DFT results

## α-alumina, Au_{i}, charge 0, spin 1/2, about C1 symmetry, nucleus: O with 3 Al at 1.80 to 1.90 Å and 1 Au at 2.19 Å, 2.19 Å from the atom with the most spin
HSE results
remark: this charge is never the stable one
p contribution to the site's PAW-sphere spin magnetisation: 0.104 electrons

## monoclinic hafnium oxide, Si_{Hf}–N_{i} pair, charge +2, spin 1/2, about C1 symmetry, nucleus: N with 2 O at 1.30 to 1.32 Å and 1 Si at 1.78 Å, part of the defect and with the most spin
HSE results
p contribution to the site's PAW-sphere spin magnetisation: 0.433 electrons

## β-gallium oxide, Li_{Ga}–Si_{Ga} pair, charge 0, spin 1/2, on the Ga site with 4 O at a mean 1.84 Å and the Ga site with 4 O at a mean 1.84 Å, about C1 symmetry, nucleus: O with 2 Ga at 1.89 to 2.01 Å and 1 Li at 1.99 Å, with the most spin
HSE results
p contribution to the site's PAW-sphere spin magnetisation: 0.677 electrons

## alpha-gallium nitride, Rh_{i}, charge +2, spin 1/2, about Cs symmetry, nucleus: N with 4 Ga at 1.94 to 2.06 Å and 1 Rh at 2.28 Å, 2.28 Å from the atom with the most spin
HSE results
p contribution to the site's PAW-sphere spin magnetisation: 0.068 electrons

## bixbyite indium oxide, Se_{O}, charge +1, spin 1/2, about C1 symmetry, nucleus: O with 4 In at 2.17 to 2.26 Å, 3.31 Å from the atom with the most spin
HSE results
remark: this charge is never the stable one
p contribution to the site's PAW-sphere spin magnetisation: 0.030 electrons

## monoclinic ZrO2 (P21/c), Hf on Zr's site next to Y on Zr's site, charge +1, spin 1, about C1 symmetry, nucleus: O with 3 Zr at 2.09 to 2.40 Å and 1 O at 2.26 Å, 2.68 Å from the atom with the most spin
HSE results
p contribution to the site's PAW-sphere spin magnetisation: 0.452 electrons

## sinoite (disilicon dinitride oxide), B_{Si}–B_{Si} pair, charge -1, spin 1/2, about C1 symmetry, nucleus: N with 1 B at 1.59 Å and 2 Si at 1.71 to 1.73 Å, 2.64 Å from the atom with the most spin
HSE results
p contribution to the site's PAW-sphere spin magnetisation: 0.023 electrons

## wurtzite aluminum nitride, Ca_{Al}–Li_{Al} pair, charge -2, spin 1/2, about Cs symmetry, nucleus: N with 2 Al at 1.83 Å, 1 Li at 2.07 Å and 1 Ca at 2.16 Å, with the most spin
HSE results
p contribution to the site's PAW-sphere spin magnetisation: 0.513 electrons

## hexagonal La2O3 (P-3m1), Bi on La's site, charge +1, spin 1/2, about C3v symmetry, nucleus: O with 1 Bi at 2.14 Å and 3 La at 2.48 to 2.61 Å, with the most spin, mean of 3 alike
HSE results
remark: this charge is never the stable one
p contribution to the site's PAW-sphere spin magnetisation: 0.168 electrons

## rutile tin dioxide (P4_2/mnm), Ca_{Sn}, charge -1, spin 1/2, about Cs symmetry, nucleus: O with 2 Sn at 2.12 to 2.14 Å and 1 Ca at 2.37 Å, with the most spin
HSE results
p contribution to the site's PAW-sphere spin magnetisation: 0.709 electrons

## alpha-quartz silica (P3_221), Hf_{Si}–Hf_{Si} pair, charge +1, spin 1/2, about C1 symmetry, nucleus: O with 1 Si at 1.61 Å and 1 Hf at 1.90 Å, 2.51 Å from the atom with the most spin
HSE results
p contribution to the site's PAW-sphere spin magnetisation: 0.045 electrons

## InGaZnO4 (P2/m), vacancy of O, Ga and Zn ordered in rows, charge +1, spin 1/2, on the O site with 3 In and 1 Zn at a mean 2.12 Å, about Cs symmetry, nucleus: O with 2 Ga at 1.90 Å and 1 Zn at 1.94 Å, 3.21 Å from the atom with the most spin
HSE results
remark: this charge is never the stable one
p contribution to the site's PAW-sphere spin magnetisation: 0.015 electrons

## HfZrO4 (Pc), La on Zr's site next to Ti on Hf's site, polar orthorhombic phase, Hf and Zr in alternate (001) planes, charge 0, spin 1/2, about C1 symmetry, nucleus: O with 1 Ti at 1.92 Å, 1 O at 2.13 Å, 1 Zr at 2.13 Å and 1 La at 2.39 Å, 2.13 Å from the atom with the most spin
HSE results
remark: a lower, rearranged state exists
p contribution to the site's PAW-sphere spin magnetisation: 0.351 electrons

## C-type yttrium oxide, Zr_{Y}–Zr_{Y} pair, charge -1, spin 1/2, on the Y site with 6 O at a mean 2.28 Å and the Y site with 6 O at a mean 2.28 Å, about C1 symmetry, nucleus: O with 1 Zr at 2.16 Å and 3 Y at 2.25 to 2.32 Å, 2.16 Å from the atom with the most spin
HSE results
p contribution to the site's PAW-sphere spin magnetisation: 0.010 electrons

## alpha-quartz GeO2 (P3121), Y on Ge's site, charge +2, spin 3/2, about C1 symmetry, nucleus: O with 2 Ge at 1.75 to 1.76 Å, 5.41 Å from the atom with the most spin
HSE results
remark: a lower, rearranged state exists; a state with opposed spins is lower; the ground state is unsure
p contribution to the site's PAW-sphere spin magnetisation: 0.020 electrons